Simulation summary

Q: What does HSE06 on r2SCAN geometries give for an O atom (bonded to 1 In and 2 Ga; 3.28 Å from the defect) at interstitial H (charge -1; as H on metal; nearest metals In at 1.8 Å, Ga at 1.9 Å, In at 2.5 Å, Zn at 2.6 Å and In at 3.2 Å) in amorphous In-Ga-Zn-O (In:Ga:Zn = 2:3:1) (remark: such values missed their lab check; a learned potential made the glass; usually not the lowest form at this charge)?
A: The C_Q(¹⁷O) is 5.04 MHz.

Q: What does r²SCAN give for an O vacancy with added 2 H near the interface of amorphous HfO2 on amorphous SiO2 (1.5 Å into the amorphous SiO2 from interface 1) (remark: one site in one model; includes a wider rearrangement of the stack; not checked against measurements)?
A: The E_b relative to 2 free H atoms (positive if bound), at fixed charge q = 0 is 5.70 eV.